At the vdW-DF3-opt2 level, LiGaSeS (I212121) shows a calculated direct band gap of 2.396 eV. According to HSE06, chalcostibite copper antimony disulfide (#62) has a longest center-to-vertex distance in the Cu coordination polyhedron of 2.337 Å. According to PET-OMat-S (machine-learned potential), Gd3RhZn2 (P4/mmm) (remark: without LO-TO splitting) has a top zone-centre optical mode of 127 cm^-1. At the PBEsol level, Ca3La4O9 (R32) (remark: doubtful) shows a hole eff. mass (directional harmonic avg.) of 2.556 mₑ.